## bare monoclinic HfO2(-111), surface Hf atom (bonded to 6 O, and to Cl of the adsorbate; 1.3 Å below the adsorbate-free surface's top heavy atom; one of 2 alike) beside intact adsorbed MoOCl4, coverage 0.76 per nm²
PBEsol ΔSCF on r2SCAN+rVV10 geometries results
remark: its lab check passed, but had no case like this; less sure for a transition metal in a compound
ΔBE(Hf 4f7/2) vs. the substrate peak: 0.03 eV

## the aqueous cleavage of the Ge-Ge bond of Ge(OH)3-GeH3 (a cluster model of germanium) by F⁻ with NH4⁺, 3 further explicit waters, etchant at 1 mol/L, its parts already together, associative path
ωB97M-V/SMD//B3LYP-D4 results
remark: this method missed its lab check; ωB97M-V's barriers for Ge and SiGe are far above those from measured etch rates
effective activation Gibbs energy at 25 °C (maximum rise above the lowest preceding minimum, reactants included): 133.6 kJ/mol
log10 k (Eyring, per bond, k in s⁻¹, 25 °C, 1 M preassociated etchant): -10.6

## homogeneous gas-phase Ta((CH3)3CN)(N(CH3)2)3 + Si2H6 reaction producing Ta(SiH3NC(CH3)3)(N(CH3)2)3(SiH3)
ωB97M-V//ωB97X-D3(BJ) results
Eckart-barrier tunneling enhancement factor at the highest saddle point at 100 °C: 1
Eckart-barrier tunneling enhancement factor at the highest saddle point at 200 °C: 1
Eckart-barrier tunneling enhancement factor at the highest saddle point at 300 °C: 1
Eckart-barrier tunneling enhancement factor at the highest saddle point at 400 °C: 1

## bare monoclinic ZrO2(-111), Ti atom (bonded to 4 N, and to 2 O of the surface) of intact adsorbed Ti(NMe2)4, coverage 0.75 per nm²
r2SCAN+rVV10 results
min. Ti-N bond distance: 1.92 Å
length of the longest titanium–nitrogen bond: 2.21 Å
minimum adsorbate–substrate bond length d(Ti–O): 2.06 Å
longest Ti–O bond length to the surface: 2.30 Å
vertical distance above the highest heavy atom of the adsorbate-free surface: 1.5 Å

## cubic SrTiO3 (Pm-3m) with Cl on 4.17% of the O sites (2.1×10²¹ cm⁻³), periodic array of neutral dopants, at the undoped r2SCAN lattice, no spin-orbit coupling
HSE06 on r2SCAN geometries results
remark: not checked against measurements; forms that distort the whole host were lower
impurity potential seen by electrons 0.09 eV from E_C at a crystal momentum transfer of 0.80 Å⁻¹ (rms matrix element × V_cell): 51 eV Å³

## a-Ga2O3, Ga atom (bonded to 4 O; 2.75 Å from the defect) at an O vacancy (charge +2; the missing O was bonded to 3 Ga; nearest metals Ga at 1.9 Å, Ga at 2.4 Å, Ga at 2.7 Å, Ga at 3.0 Å and Ga at 3.2 Å)
r²SCAN results
remark: such values missed their lab check; a learned potential made the glass
C_Q (e²qQ/h) of ⁷¹Ga: -9.4 MHz
η_Q: 0.64

## clean (110) surface of molybdenum, Ti atom (in I3Ti; bonded to 3 I, and to 4 Mo of the surface) of reacted TiI4 (split into I3Ti (on Mo) and I (on Mo)), adsorption density 0.89 nm⁻²
r2SCAN+rVV10 results
remark: other products may be lower
min. Ti-I bond distance: 2.82 Å
length of the longest titanium–iodine bond: 3.12 Å
minimum adsorbate–substrate bond length d(Ti–Mo): 2.54 Å
longest Ti–Mo bond length to the surface: 3.42 Å
vertical distance above the highest heavy atom of the adsorbate-free surface: 2.0 Å

## In-Ga-Zn oxide (amorphous, 3:2:1 metal atomic ratio), O atom (bonded to 1 In and 2 Ga; 3.00 Å from the defect) at interstitial H (charge -1; as a hydroxyl; nearest metals Ga at 2.4 Å, In at 2.5 Å, In at 2.8 Å, In at 3.0 Å and In at 3.6 Å)
HSE06 on r2SCAN geometries results
remark: such values missed their lab check; a learned potential made the glass; it may ionize in a larger cell; metals trap two of the electrons, and in HSE06 such forms are almost never as stable as charge +1; the sign means little, as η is near 1
¹⁷O NMR quadrupolar coupling parameter C_Q: 4.40 MHz

## the aqueous cleavage of the Si-N bond of Si(NH2)3-NH2 (a cluster model of silicon nitride) by HF2⁻ with NH4⁺, 3 further explicit waters, etchant at 1 mol/L, its parts already together, associative path
ωB97M-V/SMD//B3LYP-D4 results
remark: this method missed its lab check
ΔE(IM3, adduct) relative to separated reactants: -109.5 kJ/mol

## gas-phase dissociation Co(CO)2(NO)(PMe3)⁺ → Co(CO)(NO)(PMe3) + CO⁺
ωB97M-V//ωB97X-D3(BJ) results
remark: not checked against measurements; spin-contaminated
fragmentation energy at 0 K: 8.75 eV

## electron-impact cracking of Mn(CF3)(CO)5 gas to Mn(CF3)(CO)4⁺ + CO + 2e⁻
B2GP-PLYP-D3(BJ)//ωB97X-D3(BJ) results
remark: not checked against measurements; the double hybrid and the other functionals disagree; a ground state's spin is unsure
thermochemical onset at 0 K: 11.26 eV

## AlN, complex of B on the Al site and C on the N site, charge -1, Cs symmetry, local vibrational mode: the only one, shared by the defect's B and C
r²SCAN results
remark: may lie within the host's longitudinal optical band
fraction of the mode's kinetic energy localized on the defect's C atom: 0.39
fraction of the mode's kinetic energy localized on the defect's B atom: 0.35
mode kinetic energy fraction on N at 1.75 Å from the defect B atom (higher value of 2 such neighbors): 0.02
mode kinetic energy fraction on N at 1.69 Å from the defect's B: 0.02
fraction of the mode's kinetic energy on an N atom 1.75 Å from the defect's B (smaller fraction of 2 such atoms): 0.02
tilt of the defect C atom's oscillation direction away from the c-axis: 72 degrees

## Rh(MeCp)(chd) adsorbed on Rh(211) precovered with 1.7 (MeCp) per nm², 1.78 nm² cell, chd: 1,3-cyclohexadiene
RPBE//rev-vdW-DF2 results
remark: the same calculation in rev-vdW-DF2 missed its lab check on clean surfaces; an adsorbed state may be short-lived; an adsorbate's ring lies on the surface, and has nearly left its metal; the layer has a lower arrangement that the search missed
weakening of adsorption relative to the clean surface (positive if weaker): 0.50 eV

## Al2O3 on GaN(0001), Ga atom (bonded to 2 O at 1.87 to 2.07 Å and 2 N at 1.96 to 1.97 Å; 2.6 Å from the defect's centre; 0.5 Å into the GaN from the interface at the Ga face (0001) of GaN) at an N vacancy with added 2 F (charge +1; 1.1 Å into the GaN from the interface at the Ga face (0001) of GaN) in a stack
PBEsol ΔSCF on HSE06 geometries results
remark: atoms' shifts narrowly missed their lab check; one small model of the interface; the glass has partly ordered; includes a wider rearrangement of the stack
ΔE_B(Ga 2p) with respect to the mean E_B inside the GaN without the defect: 1.05 eV
initial-state part of ΔE_B(Ga 2p) w.r.t. the mean E_B of interior sites in GaN with the defect absent: 0.70 eV
screening part of ΔBE(Ga 2p) vs. avg. BE inside defect-free GaN: 0.35 eV

## 4H-SiC, complex of Si on the C site and a F interstitial defect, 4H polytype, charge +1, on the C site with 4 Si at 1.89 Å, atom: F with 2 Si at 1.64 to 1.67 Å, part of the defect
HSE06 ΔSCF on r2SCAN geometries results
remark: such values missed their lab check, which had only other elements
F 1s BE shift referenced to the fluorine-on-carbon defect with charge +1: 0.41 eV

## O at an interstitial site in amorphous Ga-Zn oxide (Ga:Zn = 5:1 at. ratio), mean over 4 sites with 3 Ga around the defect's anion
HSE06 results
remark: a learned potential made the glass; not checked against measurements; a lower hop is often missed
lowest single-hop barrier (charge -2, the spare oxide ion moves on): 1.10 eV